Simulation summary

With PBEsol, we obtain for the S_Cu substitutional defect at the (101) symmetric [010]-tilt grain boundary in θ-CuAl2 (one solute atom per 0.92 nm²) (remark: not checked against measurements; a lower structure of the clean boundary exists; the solute relaxes over 1 Å off that site) an E_seg,min (from a substitutional site in bulk CuAl2, negative if bound) of -0.61 eV.
With r2SCAN, we obtain for Al substituting for Cu at the metastable form of the coincidence interface of Al-terminated θ-CuAl2(001) with N-terminated WC-type TaN(0001) (substituting for Cu 2.7 Å from the interface plane, one antisite atom per 1.08 nm², matched at 3:15 surface cells, rotated by 15°, TaN strained by 0.1% and -3.7%) (remark: not checked against measurements; an idealized interface, with no sites tried inside the TaN; the clean interface may be only metastable; a lower structure may exist) a ΔE_seg from a substitutional site in bulk CuAl2 (negative = attractive) of -0.59 eV.
With r2SCAN, we obtain for S substituting for Al at the coincidence interface of Al-terminated θ-CuAl2(001) with O-terminated α-quartz SiO2(0001) (substituting for Al 0.4 Å from the interface plane, one solute atom per 1.08 nm², matched at 3:5 surface cells, rotated by 15°, SiO2 strained by 3.5% and -0.4%) (remark: not checked against measurements; an idealized interface, with no sites tried inside the SiO2; the partner has distorted; the solute relaxes over 1 Å off that site) a ΔE_seg from a substitutional site in bulk CuAl2 (negative = attractive) of -1.32 eV.